Calculated properties

Compound  System  Functional  Bond length from Cu to the ligand's ring N [Å]  Shortest bond length from Cu to water [Å]  Longest bond length from Cu to water [Å]
aqueous [Cu(C2H3N3)(H2O)5]²⁺  octahedral, doublet, ligand bound by 1 ring N, protonated at ring N; ligand, in any protonation state: 1,2,4-triazole  B3LYP-D4/C-PCM with no outer waters  1.977  2.018  2.331